LAK on r2SCAN geometries run on amorphous InGaZnO4, Zn atom (bonded to 4 O; 3.43 Å from the defect) at interstitial H (charge -1; as a hydroxyl; nearest metals Zn at 2.6 Å, Zn at 2.7 Å, In at 2.7 Å, In at 2.9 Å and Zn at 3.4 Å) (remark: such values missed their lab check; a learned potential made the glass; it may ionize in a larger cell; metals trap two of the electrons, and in HSE06 such forms are almost never as stable as charge +1) finished: zinc-67 quadrupolar coupling C_Q = -22.1 MHz